First-principles data

Compound & Symmetry & Functional & Result \\
\hline
monoclinic Mg-Au-Al compound Mg₂Au₃Al₂ & No. 12 & DFT-r2SCAN & bulk modulus 91 GPa \\
orthorhombic Ta₃La₂O₈S₂ & No. 58 & DFT-r2SCAN & average Bader volume per La atom 18.0 Å^3; average Bader volume per Ta atom 10.4 Å^3; average Bader volume per O atom 13.0 Å^3; average Bader volume per S atom 26.4 Å^3 \\
rhombohedral cadmium indium protactinium oxide (Cd₂InPaO₆) & No. 146 & DFT-r2SCAN & energy above the convex hull 52 meV atom⁻¹; energy of cohesion 5.09 eV per atom; mass per unit volume 7.96 g/cm³; ΔE_f with SOC -2.302 eV per atom \\
monoclinic calcium aluminum germanide (Ca₃Al₂Ge₄) & No. 12 & DFT-r2SCAN & ΔH_f -0.54 eV per atom \\
orthorhombic Sc-Cu-Ga compound Sc₃Cu₉Ga₂ & No. 71 & DFT-r2SCAN & reflectivity at 450 nm 46 %; reflectivity at 550 nm 59 %; reflectivity at 633 nm 68 %; reflectivity at 650 nm 69 % \\
monoclinic AuSbPo & No. 15 & r2SCAN+rVV10 & ΔH_f -0.06 eV per atom \\
BaCo(SO4)2 & P-1 & r2SCAN+U shifted to the HSE06 gap & direct-transition absorption onset at α = 1 × 10⁴ cm⁻¹ 5.54 eV; calculated E_onset − E_g 0.56 eV; direct-transition absorption onset at α = 10 × 10⁴ cm⁻¹ 6.18 eV; absorption coefficient at 589 nm from direct transitions 0.00 per μm; ideal solar conversion efficiency of a 0.5 micron thick PV cell without phonon-assisted absorption 0.0 % \\
tetragonal Zr-In-Al compound Zr₆InAl & No. 123 & DFT-r2SCAN & mean Bader effective charge Q_B of Zr 0.46 e; mean Bader effective charge Q_B of In -1.48 e; mean Bader effective charge Q_B of Al -1.27 e \\
tetragonal tantalum aluminum germanide (Ta₄AlGe) & No. 97 & DFT-r2SCAN & atomic volume 16.8 Å³/atom \\
tetragonal GdYbP₂O₈ & No. 119 & DFT-r2SCAN & separation of the two highest valence bands in the VBM spin channel 0.00 eV \\
monoclinic Ti-Ta-Mo compound TiTa₃Mo & No. 8 & DFT-r2SCAN & reflectivity at 450 nm 51 %; reflectivity at 550 nm 51 %; reflectivity at 633 nm 55 %; reflectivity at 650 nm 56 % \\
monoclinic La₆Ge₂SiSe₃ & No. 12 & r2SCAN+rVV10 & La–Si nearest-neighbor distance 3.05 angstrom; La–Ge nearest-neighbor distance 3.06 angstrom; La–Se nearest-neighbor distance 3.14 angstrom \\
trigonal rubidium sodium plutonium fluoride (Rb₃Na₂PuF₉) & No. 164 & r2SCAN+U & average Bader volume per Rb atom 26.4 Å^3; average Bader volume per Na atom 7.8 Å^3; average Bader volume per Pu atom 16.3 Å^3; average Bader volume per F atom 17.3 Å^3 \\
tetragonal HfRb₂I₄Br₂ & No. 139 & r2SCAN+rVV10 & valence-band hole effective mass within the ab plane 0.62 mₑ; hole eff. mass (c direction) 23 mₑ \\
monoclinic RbGeVSe₃ & No. 11 & r2SCAN+rVV10 & mean energy of the filled vanadium 3d states measured from the valence band edge -2.06 eV; electron occupation of the 4p subshell per selenium atom 4.7; mean energy of the filled selenium 4p states measured from the valence band edge -3.25 eV \\
SnCsI₂Br perovskite & No. 123 & r2SCAN+rVV10 & energy above the convex hull 25 meV atom⁻¹; energy of cohesion 2.87 eV per atom; mass per unit volume 4.43 g/cm³; ΔE_f with SOC -1.127 eV per atom \\